formula; space group; system; method; remark; substitutional energy [eV]
trigonal Al₆NP₅; #157; S_P (site 1 of 2), 1/15 substitution; GGA-PBE; doubtful: it includes the strain energy of another functional's geometry; 0.0
rhombohedral MgSe₂Sr; #166; Rb_Sr, biaxial ε∥ = -1.5% in (0001) ({111} in cubic indices), 1/7 substitution; GGA-PBEsol; -; 3.3
rhombohedral GST-124 (GeSb₂Te₄); #160; P_Te (next to 3 Sb), 1/16 substitution; DFT-LDA; doubtful: it includes the strain energy of another functional's geometry; 0.5
LiC; Immm; N substituting for C, 1 in 16; GGA-PBEsol; -; -0.8
rhombohedral Lu₂Zn₁₇; #166; Ga_Zn (10-fold site), 1/34 substitution; r²SCAN; doubtful: it includes the strain energy of another functional's geometry; 0.3
MgP₂S₆Sn; -; Hg_P in a sheet, 1/6 substitution; r²SCAN; doubtful; 2.6
monoclinic Ge₅Si₃Sn₂; #8; Sb_Sn (site 1 of 2), 1/6 substitution; GGA-PBE; doubtful; 0.3
trigonal CGe₄Sn; #156; Ga_Sn, 1/4 substitution; GGA-PBE; doubtful: it includes the strain energy of another functional's geometry; -0.7
monoclinic C₅GeSi₄Sn₂; #6; In_Sn (4-fold site), 1/4 substitution; r²SCAN; -; -0.4
rhombohedral NiSi₄Ti; #166; Ge_Si (7-fold site), 1/16 substitution; GGA-PBEsol; -; 0.3
cubic Ba₂O₆SnTi; #225; Fe_Ti, 1/4 substitution; GGA-PBE; -; 6.7
trigonal HgS₂Zn; #156; Sb_Hg (site 2 of 3), 1/9 substitution; GGA-PBE; doubtful; 1.0
tetragonal disilver oxide (Ag₂O); #134; Pt_Ag, (001)-oriented, in-plane biaxial strain of -0.8%, 1 of 16 sites doped; GGA-PBEsol; -; 0.8
tetragonal NbO₆Pb₂Ti; #123; Bi_Ti, 1/4 substitution; DFT-LDA; -; 7.9
orthorhombic AsNb₂P; #44; S_As, 1/9 substitution; PET-OMAD-S (machine-learned potential); -; -0.9
rhombohedral MoS₈Sn₃; #166; Al_Sn, 1/6 substitution; DFT-LDA; -; -1.5